DFT results

| compound | case | functional | remark | result |
|---|---|---|---|---|
| bare, unpassivated (110) NiAl | C atom (bonded to 3 H and C; one of 2 alike) of intact adsorbed HNEt2, adsorbed at a surface density of 1.08 × 10¹⁴ per cm² | r2SCAN ΔSCF on r2SCAN+rVV10 geometries | not checked against measurements; the hole is probably overscreened in this small cell | core-level C 1s binding-energy shift (relative to C bonded to 3 H and C in gaseous HNEt2, after adding the adsorbate-free surface's work function) -0.50 eV; final-state (screening) part of the C 1s shift (relative to C bonded to 3 H and C in gaseous HNEt2, after adding the adsorbate-free surface's work function) -1.86 eV |
| uncovered (110) face of tungsten | C atom (in C4H9S; bonded to 2 H and 2 C; one of 2 alike) of reacted BuSH (split into C4H9S (on W) and H (on W)), adsorbed at a surface density of 0.88 × 10¹⁴ per cm² | r2SCAN ΔSCF on r2SCAN+rVV10 geometries | not checked against measurements; other products may be lower | core-level C 1s binding-energy shift (relative to C bonded to 2 H and 2 C in gaseous BuSH, 1.52 and 1.53 Å from its heavy neighbours, after adding the adsorbate-free surface's work function) -0.97 eV; initial-state part of the C 1s shift (relative to C bonded to 2 H and 2 C in gaseous BuSH, 1.52 and 1.53 Å from its heavy neighbours, after adding the adsorbate-free surface's work function) 1.20 eV; final-state (screening) part of the C 1s shift (relative to C bonded to 2 H and 2 C in gaseous BuSH, 1.52 and 1.53 Å from its heavy neighbours, after adding the adsorbate-free surface's work function) -2.17 eV |
| uncovered (111) face of copper | C atom (in CH3O; bonded to 3 H and O) of reacted Ge(OMe)4 (split into C3H9GeO3 (on Cu) and CH3O (on Cu)), adsorbed at a surface density of 1.14 × 10¹⁴ per cm² | r2SCAN ΔSCF on r2SCAN+rVV10 geometries | not checked against measurements; other products may be lower | core-level C 1s binding-energy shift (relative to C bonded to 3 H and O in gaseous Ge(OMe)4, after adding the adsorbate-free surface's work function) -1.49 eV; initial-state part of the C 1s shift (relative to C bonded to 3 H and O in gaseous Ge(OMe)4, after adding the adsorbate-free surface's work function) 0.81 eV; final-state (screening) part of the C 1s shift (relative to C bonded to 3 H and O in gaseous Ge(OMe)4, after adding the adsorbate-free surface's work function) -2.30 eV |
| pristine surface of amorphous InGaZnO4 | C atom (in C2H5; bonded to 3 H and C) of reacted AlEt3 (split into C4H10Al (on O) and C2H5 (on Ga)), adsorbed at a surface density of 0.86 × 10¹⁴ per cm² | PBEsol ΔSCF on r2SCAN+rVV10 geometries | not checked against measurements; one small patch, and a learned potential made the glass; other products may be lower | C 1s binding energy shift relative to C bonded to 3 H and C in gas-phase AlEt3 0.19 eV |
| OH-terminated amorphous SiO2 (4.1 OH nm⁻²) | C atom (in a molecule with no bond to the surface; bonded to 2 H, O and C) of intact adsorbed SiMe3(OEt), adsorbed at a surface density of 0.69 × 10¹⁴ per cm² | PBEsol ΔSCF on r2SCAN+rVV10 geometries | not checked against measurements; one small patch, and a learned potential made the glass; the surface is metastable, as it has a lower form | core-level C 1s binding-energy shift (relative to C bonded to 2 H, O and C in gaseous SiMe3(OEt)) -0.10 eV |
| bare, unpassivated (100) TiN | C atom (bonded to H, O and C, and to Ti of the surface) of intact adsorbed butanal, adsorbed at a surface density of 0.86 × 10¹⁴ per cm² | r2SCAN ΔSCF on r2SCAN+rVV10 geometries | not checked against measurements | core-level C 1s binding-energy shift (relative to C bonded to H, O and C in gaseous butanal, after adding the adsorbate-free surface's work function) -6.42 eV; initial-state part of the C 1s shift (relative to C bonded to H, O and C in gaseous butanal, after adding the adsorbate-free surface's work function) -2.81 eV; final-state (screening) part of the C 1s shift (relative to C bonded to H, O and C in gaseous butanal, after adding the adsorbate-free surface's work function) -3.61 eV |
| uncovered (110) face of molybdenum | C atom (bonded to 3 H and Si; one of 3 alike) of intact adsorbed SiMe3(OMe), adsorbed at a surface density of 0.89 × 10¹⁴ per cm² | r2SCAN ΔSCF on r2SCAN+rVV10 geometries | not checked against measurements; the hole is probably overscreened in this small cell; a charge-transfer final state, so the main line may lie higher | core-level C 1s binding-energy shift (relative to C bonded to 3 H and Si in gaseous SiMe3(OMe), after adding the adsorbate-free surface's work function) 0.29 eV; final-state (screening) part of the C 1s shift (relative to C bonded to 3 H and Si in gaseous SiMe3(OMe), after adding the adsorbate-free surface's work function) -1.34 eV |
| uncovered (111) face of iridium | C atom (in C2H6In; bonded to 3 H and In; one of 2 alike) of the adsorbed product of the step InMe3 → InMe2* + Me*, adsorbed at a surface density of 0.98 × 10¹⁴ per cm² | PBEsol ΔSCF on r2SCAN+rVV10 geometries | not checked against measurements; the product may have lower forms | C 1s CLS (ref.: C bonded to 3 H and In in InMe3 gas, WF of adsorbate-free surface added) -1.10 eV |